Q: What does rMGGAC give for tetragonal Hf1 N2 W3 in P4mm, #99?
A: The DOS within ~0.4 eV of EF is 0.290 states/eV per atom.

Task: estimate the MS2 result for monoclinic Al1 Ba2 Te4 in P2₁/m, #11 (remark: doubtful: the k-points may have missed a band edge, or a crossing of bands).
Answer: DOS within ~0.4 eV of EF 0.033 states/eV per atom

Q: What does HSE06 give for tetragonal B1 C1 Rh1 Y1 in P4/nmm, #129?
A: The DOS within ~0.4 eV of EF is 0.334 states/eV per atom.

Task: estimate the r2SCAN result for La substituting for Sr (LaSr) (site 2 of 2) in trigonal As4 Cu4 Sr3 in P3̄m1, #164 (1 in 9).
Answer: DOS within ~0.4 eV of EF 0.349 states/eV per atom

Task: estimate the r2SCAN+SOC result for the neutral C vacancy (VC) (next to 3 Al and 3 Zr) in rhombohedral Al4 C6 Hf1 Zr2 in R3̄m, #166 (52-atom cell).
Answer: DOS within ~0.4 eV of EF 0.148 states/eV per atom

Q: What does GAM give for Rb substituting for Ba (RbBa) (10-fold site) in tetragonal Al1 Ba3 O5 in I4/mcm, #140 (1 in 24)?
A: The DOS within ~0.4 eV of EF is 0.914 states/eV per atom.

Q: What does vdW-DF3-opt1 give for PS2 in P-3m1?
A: The DOS within ~0.4 eV of EF is 0.357 states/eV per atom.

Q: What does PBEsol give for neutral Au on the Mn site (AuMn) in tetragonal Au2 Mn1 Nb1 in P4/mmm, #123 (32-atom cell)?
A: The DOS within ~0.4 eV of EF is 0.702 states/eV per atom, the spin polarisation near the Fermi level is -2.42 %, the total magnetization of the cell is 4.471 μB and the largest atomic spin magnetic moment is 3.844 μB.

Task: estimate the HSE06 result for Sc3As2S in C2/m.
Answer: DOS within ~0.4 eV of EF 0.253 states/eV per atom

Task: estimate the LDA result for Pb substituting for Nb (PbNb) in orthorhombic Nb1 Pd1 Si1 in Pnma, #62 (12.5% Pb).
Answer: DOS within ~0.4 eV of EF 0.602 states/eV per atom

Q: What does r2SCAN+rVV10+SOC give for Hf substituting for Mo (HfMo) in orthorhombic Mo2 Nb1 Si6 in C222, #21 (1 in 8) (remark: doubtful: the average over energy may be far from the value at the Fermi level itself, and can even change the other way)?
A: The DOS within ~0.4 eV of EF is 0.273 states/eV per atom.

Task: estimate the r2SCAN+SOC result for In6P2As3Sb in P3m1.
Answer: DOS within ~0.4 eV of EF 0.435 states/eV per atom

Q: What does r2SCAN give for tetragonal Cr5 Rh1 in P4/mmm, #123 (remark: doubtful)?
A: The DOS within ~0.4 eV of EF is 0.641 states/eV per atom, the spin polarisation near the Fermi level is 73.55 % and the largest atomic spin magnetic moment is 2.723 μB.

Task: estimate the BEEF-vdW result for neutral Fe on the Ga site (FeGa) in trigonal B1 Fe6 Ga2 in P31m, #157 (27-atom cell).
Answer: DOS within ~0.4 eV of EF 0.720 states/eV per atom, spin polarisation near the Fermi level -39.85 %, total magnetization of the cell 43.48 μB and largest atomic spin magnetic moment 2.611 μB

Q: What does MS2 give for cubic Cr4 Ga1 W1 in F4̄3m, #216?
A: The DOS within ~0.4 eV of EF is 0.582 states/eV per atom.

Task: estimate the r2SCAN+rVV10 result for Pd substituting for Ni (PdNi) in D019 Ni₃In (1 in 18).
Answer: DOS within ~0.4 eV of EF 0.821 states/eV per atom, spin polarisation near the Fermi level -43.42 % and largest atomic spin magnetic moment 0.374 μB